Simulation summary

formula; space group; theory; Bader partial charge averaged over Cs sites [e]; Bader partial charge averaged over Y sites [e]; Bader partial charge averaged over In sites [e]; Bader partial charge averaged over Cl sites [e]
CsYIn2Cl6; R3; r2SCAN+rVV10; 0.87; 2.17; 0.80; -0.77